DFT results

Within PET-MAD-S 1.6 (machine-learned potential), PbY2 (space group P4/nmm, tetragonal) is found to have a shear modulus (Hill average) of 33.65 GPa, a Young's modulus (Hill average) of 84.67 GPa, an elastic constant C11 of 90.49 GPa, an elastic constant C12 of 45.85 GPa, an elastic constant C13 of 28.70 GPa and an elastic constant C33 of 141.5 GPa.
InRh2V2 (space group I4/mmm, tetragonal) was studied in MACE-MPA-0 (machine-learned potential), where its shear modulus (Hill average) equals 53.42 GPa, its Young's modulus (Hill average) equals 143.5 GPa, its elastic constant C11 equals 189.5 GPa, its elastic constant C12 equals 128.8 GPa, its elastic constant C13 equals 128.8 GPa and its elastic constant C33 equals 227.9 GPa.
Within GGA-PBEsol, Al2GeSe (space group I-42d, tetragonal) (4 GPa) is found to have a shear modulus (Hill average) of 30.43 GPa, a Young's modulus (Hill average) of 80.67 GPa, an elastic constant C11 of 100.6 GPa, an elastic constant C12 of 67.03 GPa and an elastic constant C13 of 62.84 GPa.
Cs2ThI6 (space group Fm-3m) was studied in r²SCAN, where its shear modulus (Hill average) equals 4.83 GPa, its Young's modulus (Hill average) equals 12.36 GPa, its elastic constant C11 equals 14.07 GPa, its elastic constant C12 equals 6.91 GPa and its elastic constant C44 equals 5.91 GPa.
Within PET-OMat-S (machine-learned potential), AsSc4SnTe2 (space group P2/m, monoclinic) is found to have a shear modulus (Hill average) of 34.39 GPa, a Young's modulus (Hill average) of 87.63 GPa, a Poisson's ratio (Hill average) of 0.274, a longitudinal speed of sound in a polycrystal of 4.550 km/s, a transverse speed of sound in a polycrystal of 2.539 km/s and an elastic Debye temperature of 289.9 K.
Within PET-OMat-S (machine-learned potential), CsKMoBr6 (space group F-43m) is found to have a shear modulus (Hill average) of 2.84 GPa, a Young's modulus (Hill average) of 7.71 GPa, an elastic constant C11 of 12.38 GPa, an elastic constant C12 of 7.45 GPa, an elastic constant C44 of 3.12 GPa and a Poisson's ratio (Hill average) of 0.359.
Within PET-MAD-S 1.6 (machine-learned potential), AsBGaP (space group Pmm2, orthorhombic) is found to have a shear modulus (Hill average) of 75.38 GPa, a Young's modulus (Hill average) of 182.3 GPa, a Poisson's ratio (Hill average) of 0.209, a Vickers hardness (empirical estimate) of 11.38 GPa, a longitudinal speed of sound in a polycrystal of 6.652 km/s and a transverse speed of sound in a polycrystal of 4.034 km/s.
TiO (space group Fm-3m) was studied in MACE-MPA-0 (machine-learned potential), where its shear modulus (Hill average) equals 70.86 GPa, its Young's modulus (Hill average) equals 191.8 GPa, its energy relative to the P-62m structure equals 13.93 meV/atom and its Poisson's ratio (Hill average) equals 0.353.
Al7Co5 (space group Amm2, orthorhombic) was studied in MACE-MPA-0 (machine-learned potential), where its shear modulus (Hill average) equals 50.75 GPa, its Young's modulus (Hill average) equals 135.3 GPa, its Poisson's ratio (Hill average) equals 0.333, its longitudinal speed of sound in a polycrystal equals 6.223 km/s, its transverse speed of sound in a polycrystal equals 3.115 km/s and its elastic Debye temperature equals 444.8 K.
Within PET-OMAD-S (machine-learned potential), Ag2CdGeTe4 (space group I-42m, tetragonal) is found to have a shear modulus (Hill average) of 15.51 GPa, a Young's modulus (Hill average) of 41.74 GPa, an elastic constant C11 of 58.87 GPa, an elastic constant C12 of 39.18 GPa, an elastic constant C13 of 37.98 GPa and an elastic constant C33 of 57.27 GPa.
AlGePS (space group P3m1, trigonal) was studied in PET-OMAD-S+D3(BJ) (machine-learned potential), where its shear modulus (Hill average) equals 35.68 GPa, its Young's modulus (Hill average) equals 87.41 GPa, its elastic constant C11 equals 131.3 GPa, its elastic constant C12 equals 26.69 GPa, its elastic constant C13 equals 20.01 GPa and its elastic constant C33 equals 89.65 GPa.
AlAu6Pd (space group I4/mmm, tetragonal) was studied in PET-OMat-S (machine-learned potential), where its shear modulus (Hill average) equals 15.70 GPa, its Young's modulus (Hill average) equals 45.31 GPa, its elastic constant C11 equals 150.1 GPa, its elastic constant C12 equals 137.8 GPa, its elastic constant C13 equals 121.6 GPa and its elastic constant C33 equals 140.7 GPa.
Within PET-OMat-S (machine-learned potential), GdMnRuSi2 (space group I-4m2, tetragonal) is found to have a shear modulus (Hill average) of 76.30 GPa, a Young's modulus (Hill average) of 194.3 GPa, an elastic constant C11 of 223.5 GPa, an elastic constant C12 of 105.3 GPa, an elastic constant C13 of 100.5 GPa and an elastic constant C33 of 227.4 GPa.
AgCaPb2 (space group P4/nmm, tetragonal) was studied in PET-MAD-S 1.6 (machine-learned potential), where its shear modulus (Hill average) equals 13.58 GPa, its Young's modulus (Hill average) equals 36.66 GPa, its elastic constant C11 equals 57.09 GPa, its elastic constant C12 equals 38.30 GPa, its elastic constant C13 equals 30.64 GPa and its elastic constant C33 equals 53.61 GPa.
Sc2Rh4ZnPb (space group R-3m) was studied in PET-OMat-S (machine-learned potential), where its shear modulus (Hill average) equals 60.13 GPa, its Young's modulus (Hill average) equals 158.3 GPa, its elastic constant C11 equals 235.7 GPa, its elastic constant C12 equals 105.6 GPa, its elastic constant C13 equals 93.30 GPa and its elastic constant C33 equals 237.8 GPa.
NaPbSbZn (space group F-43m, cubic) was studied in GGA-PBEsol, where its shear modulus (Hill average) equals 4.70 GPa, its Young's modulus (Hill average) equals 13.53 GPa, its elastic constant C11 equals 46.19 GPa, its elastic constant C12 equals 32.24 GPa, its elastic constant C44 equals 3.59 GPa and its Poisson's ratio (Hill average) equals 0.439.